Simulation summary

Fe2Co2Pd in I4/mmm, (110) surface, 7.9 Å film by DFT (r2SCAN) -> surface formation energy 2.21 J/m^2
KAuC2 in P4/mmm, (110) surface, 14.9 Å film by hybrid DFT (HSE06) -> surface formation energy 0.14 J/m^2
tetragonal Nb2FePd(110) slab in P4/mmm, 7.9 Å thick film by TM (remark: doubtful: it includes the strain energy of another functional's geometry) -> surface formation energy 2.57 J/m^2
orthorhombic Pt5In2(110) slab in Cccm, 11.9 Å thick film by DFT (r2SCAN) -> surface formation energy 1.33 J/m^2
Ba2Cu4Zn5 in C2/m, (001) surface, 12.4 Å film by hybrid DFT (HSE06) (remark: doubtful: it includes the strain energy of another functional's geometry) -> surface formation energy 0.65 J/m^2
Fr2PoCl4Br2 in I4/mmm, (101) surface, 12.4 Å film by HSE12 (remark: doubtful: it includes the strain energy of another functional's geometry) -> surface formation energy 0.05 J/m^2
Ti2GaC in R3m, (11-20) surface, 7.6 Å film by optB88-vdW (remark: doubtful: it includes the strain energy of another functional's geometry) -> surface formation energy 2.53 J/m^2
rhombohedral Mg2Cd3Se3Te2(11-20) slab in R3m, 6.6 Å thick film by HISS (remark: doubtful: it includes the strain energy of another functional's geometry) -> surface formation energy 0.37 J/m^2
ScAgSe2 in P212121, (010) surface, 9.8 Å film by hybrid DFT (HSE06) -> surface formation energy 0.46 J/m^2
rhombohedral Hf2GaC(11-20) slab in R-3m, 9.8 Å thick film by PET-MAD-S 1.6 (machine-learned potential) -> surface formation energy 2.49 J/m^2
Ba2BiI in R-3m, (10-10) surface, 13.1 Å film by DFT (r2SCAN) -> surface formation energy 0.64 J/m^2
PbGeTeO6 in P312, (11-20) surface, 10.2 Å film by N12 (remark: doubtful: it includes the strain energy of another functional's geometry) -> surface formation energy 0.85 J/m^2
tetragonal Hf2TiO6(001) slab in P42/mnm, 9.4 Å thick film by MACE-MPA-0 (machine-learned potential) -> surface formation energy 1.83 J/m^2
NbAuSe2 in P63/mmc, (11-20) surface, 8.5 Å film by vdW-DF3-opt2 (remark: doubtful: it includes the strain energy of another functional's geometry) -> surface formation energy 1.08 J/m^2
orthorhombic WMo2Si6(010) slab in Fmmm, 7.8 Å thick film by WC (remark: doubtful: it includes the strain energy of another functional's geometry) -> surface formation energy 2.55 J/m^2
tetragonal AuAg8(110) slab in I4/mmm, 6.1 Å thick film by DFT (r2SCAN) -> surface formation energy 1.05 J/m^2
monoclinic InCu3Au4Sn4(100) slab in C2/m, 19.9 Å thick film by PET-OMat-S (machine-learned potential) -> surface formation energy 0.53 J/m^2
alpha-UO3(10-10) slab in P-3m1, 16.3 Å thick film by PBEsol+U (remark: doubtful: it includes the strain energy of another functional's geometry) -> surface formation energy 0.64 J/m^2
Pt2Te in P63/mmc, (0001) surface, 17.4 Å film by WC (remark: doubtful: it includes the strain energy of another functional's geometry) -> surface formation energy 2.07 J/m^2
rhombohedral Hf2C(10-11) slab in R-3m, 11.1 Å thick film by DFT (PBEsol) -> surface formation energy 2.60 J/m^2
RaO in Fm-3m, (110) surface, 4.0 Å film by DFT (r2SCAN) -> surface formation energy 0.47 J/m^2
monoclinic AuAg3(010) slab in C2/m, 8.6 Å thick film by EAM (force field) -> surface formation energy 1.11 J/m^2
orthorhombic IrRh3(110) slab in Pmmm, 6.6 Å thick film by DFT (PBEsol) -> surface formation energy 2.50 J/m^2
rhombohedral Ti2In2N(11-20) slab in R-3m, 10.9 Å thick film by AM05 (remark: doubtful: it includes the strain energy of another functional's geometry) -> surface formation energy 1.45 J/m^2